Formula; Space group; Method; Result
monoclinic Bi1 F1 O4 W1; C2/m, no. 12; r2SCAN shifted to the HSE06 gap + SOC; "direct absorption onset at α = 1 μm⁻¹ 4.92 eV; theoretical absorption onset relative to the band gap 0.10 eV; direct absorption onset at α = 10 μm⁻¹ 5.01 eV; α_dir(589 nm) 0.00 per μm; limiting efficiency of a 0.5-micrometre-thick solar cell based on the direct absorption spectrum 0.0 %"
monoclinic Ba6 F2 N1 O3; C2/m, no. 12; r2SCAN meta-GGA; "average partial charge on barium by Bader partitioning 1.36 e; average partial charge on oxygen by Bader partitioning -1.49 e; average partial charge on nitrogen by Bader partitioning -1.89 e; average partial charge on fluorine by Bader partitioning -0.89 e"